compound; space group; functional; remark; highest Γ-point phonon frequency [cm^-1]
tetragonal CsFHg; P4/nmm, #129; DFT (PBEsol); without LO-TO splitting; 141